Calculations on an O atom (bonded to 2 In and 1 Ga; 2.76 Å from the defect) at an O vacancy holding two H (charge 0; as two H on metals; the missing O was bonded to 3 In and 1 Ga; nearest metals Ga at 1.9 Å, In at 2.3 Å, In at 2.4 Å, In at 2.8 Å and In at 3.6 Å) in amorphous InGaZnO4 of low density (5.53 g/cm³) with DFT (r2SCAN) (remark: such values missed their lab check; a learned potential made the glass; includes a lasting rearrangement of the glass; the sign means little, as η is near 1) yield an electric quadrupole coupling constant C_Q of the O-17 nucleus of 4.36 MHz and an EFG asymmetry parameter η of 0.92.